{"compound": "cubic trinickel silicide", "space_group": "Pm-3m, No. 221", "system": "tantalum hopping between interstitial positions", "method": "optB86b-vdW on r²SCAN geometries", "remark": "not checked against measurements; a lower, disordered structure isn't counted", "migration barrier in all three dimensions [eV]": 1.95, "solution energy at the highest saddle point, relative to bulk Ta [eV]": 5.61}